Simulation summary

| compound | space group | system | theory | remark | lowest plasmon excitation energy (polarization-averaged or polarized along the best-conducting direction) [eV] |
|---|---|---|---|---|---|
| Sc3SbSe2 | P-3m1 | - | r2SCAN, for the best-conducting or the mean polarisation | above a zero of ε1 at 1.38 eV that is too damped to count | 17.45 |
| Ga4Zr5 | P63/mcm | wavelength: 1550, thickness: 10 | PBEsol, for the best-conducting or the mean polarisation | above a zero of ε1 at 1.27 eV that is too damped to count | 16.07 |
| Co2HfPa | I4/mmm | - | r2SCAN, for the best-conducting or the mean polarisation | above a zero of ε1 at 0.97 eV that is too damped to count | 16.30 |
| Sn3Ti5 | P63/mcm | - | r2SCAN+rVV10, for the best-conducting or the mean polarisation | above a zero of ε1 at 0.85 eV that is too damped to count | 16.57 |
| Cd2Ca5 | Ibam | - | r2SCAN, for the best-conducting or the mean polarisation | above a zero of ε1 at 3.61 eV that is too damped to count | 8.57 |
| ScTcSn4 | I4/mcm | - | r2SCAN, for the best-conducting or the mean polarisation | above a zero of ε1 at 0.38 eV that is too damped to count | 15.39 |
| Sc12Ni6Bi | R-3 | - | r2SCAN, for the best-conducting or the mean polarisation | above a zero of ε1 at 0.41 eV that is too damped to count | 13.27 |
| AlMn6Si | C2/m | wavelength: 633, thickness: 10 | r2SCAN, for the best-conducting or the mean polarisation | above a zero of ε1 at 0.58 eV that is too damped to count | 17.80 |
| rhombohedral nickel carbide | - | - | r2SCAN, for the best-conducting or the mean polarisation | above a zero of ε1 at 1.98 eV that is too damped to count | 10.66 |
| AuTi3 | Cmcm | - | r2SCAN, for the best-conducting or the mean polarisation | above a zero of ε1 at 0.59 eV that is too damped to count | 13.63 |
| CuTi2Sb3 | P-4m2 | - | r2SCAN+rVV10, for the best-conducting or the mean polarisation | above a zero of ε1 at 1.15 eV that is too damped to count | 17.28 |
| Y3Se4 | C2/m | - | r2SCAN+rVV10, for the best-conducting or the mean polarisation | - | 1.39 |
| titanium(III) oxyfluoride (TiOF) | P4/mmm | - | r2SCAN, for the best-conducting or the mean polarisation | - | 3.05 |
| Al4Pt2Co | R-3m | - | r2SCAN, for the best-conducting or the mean polarisation | above a zero of ε1 at 3.04 eV that is too damped to count | 19.04 |
| SnZrSm | P4/nmm | - | r2SCAN, for the best-conducting or the mean polarisation | above a zero of ε1 at 0.46 eV that is too damped to count | 14.19 |
| HfSb | Cmcm | - | r2SCAN, for the best-conducting or the mean polarisation | above a zero of ε1 at 0.35 eV that is too damped to count | 17.81 |
| GaCo5Mn4 | R-3m | wavelength: 300, thickness: 10 | r2SCAN, for the best-conducting or the mean polarisation | above a zero of ε1 at 1.66 eV that is too damped to count | 15.88 |
| FeTi5Sb2 | I4/mcm | - | r2SCAN, for the best-conducting or the mean polarisation | above a zero of ε1 at 2.36 eV that is too damped to count | 18.64 |
| Ga5Cu3Sr2 | Ibam | - | r2SCAN, for the best-conducting or the mean polarisation | - | 12.77 |
| Bi4ZnLa2 | P-4m2 | - | r2SCAN, for the best-conducting or the mean polarisation | above a zero of ε1 at 1.43 eV that is too damped to count | 12.98 |
| InCoSc2 | P4/mmm | - | r2SCAN+rVV10, for the best-conducting or the mean polarisation | above a zero of ε1 at 1.29 eV that is too damped to count | 13.17 |
| TiVGeC | P63mc | - | r2SCAN, for the best-conducting or the mean polarisation | above a zero of ε1 at 0.66 eV that is too damped to count | 18.58 |
| Zr2NiP | P21/m | - | r2SCAN, for the best-conducting or the mean polarisation | above a zero of ε1 at 1.69 eV that is too damped to count | 18.07 |
| δ-WN | P-6m2 | wavelength: 532, thickness: 10 | PBEsol, for the best-conducting or the mean polarisation | above a zero of ε1 at 2.64 eV that is too damped to count | 16.10 |
| Co2NbB | P21/c | wavelength: 920, thickness: 10 | PBEsol, for the best-conducting or the mean polarisation | above a zero of ε1 at 0.59 eV that is too damped to count | 21.40 |
| W4Ta5 | I4/mmm | - | r2SCAN+rVV10, for the best-conducting or the mean polarisation | above a zero of ε1 at 1.98 eV that is too damped to count | 23.96 |
| CdNi2Sc6 | Immm | - | r2SCAN, for the best-conducting or the mean polarisation | above a zero of ε1 at 0.54 eV that is too damped to count | 13.01 |
| Sc3Co2Ge3 | Cmcm | - | r2SCAN+rVV10, for the best-conducting or the mean polarisation | above a zero of ε1 at 0.45 eV that is too damped to count | 16.96 |
| Ti2Si | I4/mcm | - | r2SCAN, for the best-conducting or the mean polarisation | above a zero of ε1 at 2.39 eV that is too damped to count | 18.27 |
| AlFe2Sc6 | Immm | - | r2SCAN, for the best-conducting or the mean polarisation | above a zero of ε1 at 0.72 eV that is too damped to count | 13.62 |
| Sr6Bi3O | Cmc21 | - | r2SCAN+rVV10, for the best-conducting or the mean polarisation | above a zero of ε1 at 0.82 eV that is too damped to count | 9.59 |
| B2 CoAl | Pm-3m | - | r2SCAN, for the best-conducting or the mean polarisation | above a zero of ε1 at 1.47 eV that is too damped to count | 20.58 |